Simulation summary

| formula | symmetry | system | method | calculated smallest direct gap [eV] |
|---|---|---|---|---|
| ScYO3 | R-3c, rhombohedral | - | WC | 3.712 |
| Ti2ZrBa3O9 | Amm2, orthorhombic | +2% biaxial strain in the (001) plane | r2SCAN+D3(BJ)-ATM | 2.679 |